Calculated properties

crystal & symmetry & functional & minimum first-shell coordination distance d_min of Os [Å] & longest Os–X distance (X = first-shell neighbor) [Å] \\
\hline
OsIrS4 & P2/m, No. 10 & rVV10 & 2.394 & 2.406 \\